D019 SnMg$_{3}$ by r2SCAN -> calculated E$_{g}$ 0.00 eV
Pb$_{2}$Pt [Fm$\bar{3}$m, #225] by r2SCAN -> E$_{f}$ -0.23 eV/atom
ThSiO4 [P21/c], (010) surface by r2SCAN -> surface formation energy 0.91 J m-2
pyrite-type PbO$_{2}$ by r2SCAN -> calculated density 10.24 g cm⁻³, energy relative to competing phases 34 meV per atom, cohesive energy 3.72 eV/atom, N(E$_{F}$) 0.05 per eV per atom [lab value: PbO2 (P42/mnm): density 9.37 g/cm³ (298 K), cohesive energy 3.34 eV per atom (heats of formation)]